We ran GGA-PBEsol on Ti₅W₄Al (P4/mmm) and found that its lowest zone-centre optic mode frequency (negative when imaginary) is 47.53 cm-1. When Mg₄As₂N (I4/mmm) is calculated with GGA-PBEsol, the lowest zone-centre optic mode frequency (negative when imaginary) is 101.6 cm-1. We ran GGA-PBEsol on MgCu₂TiTe₄ (I4̄2m) and found that its lowest zone-centre optic mode frequency (negative when imaginary) is 42.39 cm-1. When Nb₅WCo₄ (P4/mmm) is calculated with GGA-PBEsol, the lowest zone-centre optic mode frequency (negative when imaginary) is 34.60 cm-1. When Ti₂CoPt₂Si₄ (P3̄m1) is calculated with MACE-MPA-0 (machine-learned potential), the lowest zone-centre optic mode frequency (negative when imaginary) is 54.42 cm-1. When SrTaBiO₆ (P312) is calculated with GGA-PBEsol, the lowest zone-centre optic mode frequency (negative when imaginary) is 54.86 cm-1. When Zn₃GaFeO₆ (R3m) is calculated with PET-OMat-S (machine-learned potential), the lowest zone-centre optic mode frequency (negative when imaginary) is 58.47 cm-1. We ran GGA-PBEsol on LaYScAlO6 (R3) and found that its lowest zone-centre optic mode frequency (negative when imaginary) is 114.2 cm-1, its mean high-frequency relative permittivity is 4.715, its n_avg (long-wavelength limit, mean over directions) is 2.171 and its signed birefringence (nε − nω) is -0.098. When ScRh₂CoB (P4/mmm) is calculated with PET-OMat-S (machine-learned potential), the lowest zone-centre optic mode frequency (negative when imaginary) is 126.4 cm-1. When C₆HBr₂N₃O₆ (C2) (at a pressure of 4.5 GPa) is calculated with PET-MAD-S 1.6+D3(BJ) (machine-learned potential), the lowest zone-centre optic mode frequency (negative when imaginary) is 46.41 cm-1. We ran r²SCAN on V2C (P-3m1) (on the lattice of Ta2C) and found that its lowest zone-centre optic mode frequency (negative when imaginary) is 161.4 cm-1. When Cu2In3Bi (Fmm2) is calculated with PET-OMat-S (machine-learned potential), the lowest zone-centre optic mode frequency (negative when imaginary) is 54.67 cm-1. We ran GGA-PBEsol on Zn₄SSe₂Te (P4̄m2) and found that its lowest zone-centre optic mode frequency (negative when imaginary) is 54.54 cm-1. When MnFe₃Co₃Pt (P4mm) is calculated with PET-OMat-S (machine-learned potential) (remark: not the ground state), the lowest zone-centre optic mode frequency (negative when imaginary) is 98.25 cm-1. We ran MACE-MPA-0 (machine-learned potential) on CrPtPdNi (P2/m) (remark: not the ground state) and found that its lowest zone-centre optic mode frequency (negative when imaginary) is 61.48 cm-1. We ran LDA on Cr₃Sn (Pm3̄n) and found that its lowest zone-centre optic mode frequency (negative when imaginary) is 97.78 cm-1. When C2As2F12N2Te4 (P21/c) (at 8 GPa) is calculated with rVV10, the lowest zone-centre optic mode frequency (negative when imaginary) is 22.37 cm-1. We ran GGA-PBEsol on YGeTaO₆ (P3̄1c) and found that its lowest zone-centre optic mode frequency (negative when imaginary) is 92.56 cm-1, its mean high-frequency relative permittivity is 4.471, its n_avg (long-wavelength limit, mean over directions) is 2.114 and its signed birefringence (nε − nω) is -0.195. We ran PET-OMat-S+D3(BJ) (machine-learned potential) on ordered CdSe₀.₁₂₅Te₀.₈₇₅ (Pmm2) and found that its lowest zone-centre optic mode frequency (negative when imaginary) is 20.37 cm-1. When Cs₃RhF₆ (Fm3̄m) is calculated with PET-MAD-S 1.6 (machine-learned potential), the lowest zone-centre optic mode frequency (negative when imaginary) is -52.85 cm-1. We ran LDA on PtPdGeSi (P4mm) and found that its lowest zone-centre optic mode frequency (negative when imaginary) is 108.1 cm-1. We ran rVV10 on C₁₂H₁₂S₄ (P2₁/c) (at a pressure of 8 GPa) (remark: doubtful: the cell isn't fully relaxed) and found that its lowest zone-centre optic mode frequency (negative when imaginary) is 37.11 cm-1. We ran rev-vdW-DF2 on MgSc₂S₄ (magnesium scandium sulfide) (R3̄m) and found that its lowest zone-centre optic mode frequency (negative when imaginary) is 42.65 cm-1. When Al₆BSb₇ (R3m) is calculated with PET-OMat-S (machine-learned potential), the lowest zone-centre optic mode frequency (negative when imaginary) is 28.83 cm-1.